Calculated properties

DFT-PBE gives a neutral P-on-Al antisite (site 1 of 2) in AlGaP2 (P-4m2) (24-atom cell, from the pure elements) a formation energy of 2.95 eV. PET-OMat-S (machine-learned potential) gives a neutral Pd antisite on the In site in Pd2InSb (P4/mmm) (32-atom cell, μi = μi(pure element)) a formation energy of -0.23 eV. DFT-PBE gives a neutral O interstitial in GeSi3O8 (Pmmm) (36-atom cell, from the pure elements) (remark: doubtful: it includes the strain energy of another functional's geometry) a formation energy of 4.70 eV. DFT-PBEsol gives a neutral P vacancy (site 2 of 4) in TaWMo4P6 (Pmm2) (24-atom cell, from the pure elements) a formation energy of 3.24 eV. MACE-MPA-0 (machine-learned potential) predicts that a neutral P-site vacancy (next to 1 Al, 2 Ga and 1 In) in In2Ga2AlP5 (Cm) (30-atom cell, μi = μi(pure element)) has a formation energy of 2.61 eV. SCAN predicts that a neutral Si-site vacancy (site 8 of 8) in GeSi8C3 (P3m1) (36-atom cell, μi = μi(pure element)) (remark: doubtful: it includes the strain energy of another functional's geometry) has a formation energy of 0.03 eV. MACE-MPA-0 (machine-learned potential) gives a neutral O-site vacancy (site 2 of 3) in BaSrNb2O6 (P4/mmm) (30-atom cell, μi = μi(pure element)) a formation energy of 5.47 eV. DFT-r2SCAN predicts that a neutral Fe antisite on the Ag site in Fe3Ag (Pm-3m) (Fe-rich case, periodic cell with 32 atoms) has a formation energy of 0.41 eV. PBE+D3(BJ) predicts that a neutral W-site vacancy in NbWS3Te (P3m1) (24-atom cell, μi = μi(pure element)) has a formation energy of 6.04 eV. MACE-MPA-0 (machine-learned potential) gives a neutral In antisite on the Ga site (site 2 of 2) in In2GaP3 (P3m1) (36-atom cell, μi = μi(pure element)) a formation energy of 0.20 eV. DFT-PBEsol predicts that a neutral Hf-site vacancy in HfTaNbC3 (Imm2) (30-atom cell, μi = μi(pure element)) has a formation energy of 6.15 eV. DFT-PBEsol predicts that a neutral native Na interstitial in CsNaH2O2 (Pm) (48-atom cell, μi = μi(pure element)) (remark: doubtful: it includes the strain energy of another functional's geometry) has a formation energy of 0.25 eV. AM05 gives a neutral Si vacancy (site 2 of 4) in SiGe (Pm) (32-atom cell, Ge-rich) (remark: doubtful: it includes the strain energy of another functional's geometry) a formation energy of 2.76 eV. DFT-PBE predicts that a neutral Sc-site vacancy (site 1 of 2) in Sc4AlN5 (C2/m) (30-atom cell, μi = μi(pure element)) has a formation energy of 8.90 eV. PET-OMat-S (machine-learned potential) gives a neutral Si-site vacancy (site 4 of 4) in Sn2Si4C5Ge (Pm) (24-atom cell, μi = μi(pure element)) a formation energy of 6.20 eV. PET-OMat-S (machine-learned potential) gives a neutral Mn-site vacancy (next to 4 Mn and 4 Ru) in inverse Heusler Mn2RuSi (32-atom cell, μi = μi(pure element)) a formation energy of 1.90 eV. DFT-PBE predicts that neutral interstitial H in ScInSiGeO7 (P1) (33-atom cell, μi = μi(pure element)) (remark: doubtful: it includes the strain energy of another functional's geometry) has a formation energy of 1.48 eV. PET-OMat-S (machine-learned potential) predicts that a neutral N-site vacancy in ε-dititanium nitride (P42/mnm) (N-rich case, periodic cell with 24 atoms) has a formation energy of 4.29 eV. DFT-PBE predicts that a neutral Si-site vacancy (site 2 of 5) in TaSi5C6 (P3m1) (48-atom cell, μi = μi(pure element)) has a formation energy of 5.38 eV. DFT-PBE predicts that a neutral native Mg interstitial in MgZnSSe (P3m1) (36-atom cell, μi = μi(pure element)) has a formation energy of 1.10 eV. MACE-MPA-0 (machine-learned potential) predicts that neutral interstitial H in gahnite (zinc aluminate) (28-atom cell, μi = μi(pure element)) has a formation energy of 2.66 eV. SevenNet-l3i5 (machine-learned potential) gives a neutral N interstitial in InGa4AlN6 (Cm) (36-atom cell, from the pure elements) a formation energy of 2.79 eV. PBE+D3(BJ) predicts that a neutral Se antisite on the S site (site 4 of 4) in TiMoS2Se2 (P3m1) (36-atom cell, μi = μi(pure element)) has a formation energy of 0.54 eV. DFT-PBE predicts that a neutral F-site vacancy in silver subfluoride (Ag2F) (P-3m1) (F-rich case, periodic cell with 27 atoms) has a formation energy of 2.72 eV.